HSE06 predicts that AgCd$_{2}$InS$_{4}$ (I$\bar{4}$2m) (under 3 GPa) has a volumetric change of -4.565 %.

r2SCAN+D3(BJ) gives PSi (R$\bar{3}$m) (under 4.5 GPa) a volumetric change of -8.484 %.

r2SCAN predicts that C$_{6}$Si$_{2}$VW$_{3}$ (P3m1) (under 2.5 GPa) has a volumetric change of -1.058 %.

r2SCAN predicts that H$_{4}$KMgRb (I4mm) (under 10 GPa) has a volumetric change of -22.81 %.

r2SCAN gives ordered Ga$_{0.5}$Al$_{0.5}$Sb (R3m) (under 2 GPa) a volumetric change of -3.322 %.

r2SCAN+rVV10 gives Ge$_{2}$Sb$_{2}$SnTe$_{6}$ (R3m) (under 6 GPa) a volumetric change of -11.67 %.

r2SCAN predicts that CdN$_{2}$Si (I$\bar{4}$2d) (under 5 GPa) has a volumetric change of -2.446 %.

PBEsol gives zircon-type CaCrO$_{4}$ (under 2.5 GPa) a volumetric change of -2.940 %.

r2SCAN predicts that Ba$_{2}$H$_{2}$Se (P$\bar{3}$m1) (under 8 GPa) has a volumetric change of -16.21 %.

r2SCAN+D3(BJ) predicts that ordered In$_{0.125}$Ga$_{0.875}$Se$_{0.75}$S$_{0.25}$ (P3m1) (under 1.5 GPa) has a volumetric change of -4.407 %.

r2SCAN gives Hf$_{2}$N$_{2}$S (P$\bar{3}$m1) (under 4 GPa) a volumetric change of -2.089 %.

r2SCAN predicts that CaIr$_{2}$Ti$_{2}$ (I4/mmm) (under 5 GPa) has a volumetric change of -3.354 %.

r2SCAN predicts that Ga$_{2}$InSb$_{3}$ (I$\bar{4}$m2) (under 3 GPa) has a volumetric change of -5.166 %.

r2SCAN predicts that Pd$_{3}$Se$_{2}$ (R32) (under 5 GPa) has a volumetric change of -4.410 %.

r2SCAN gives LaO$_{2}$Y (R$\bar{3}$m) (under 4.5 GPa) a volumetric change of -4.145 %.

r2SCAN gives InAl2P3 (I-4m2) (at 2 GPa) a volumetric change of -2.264 %.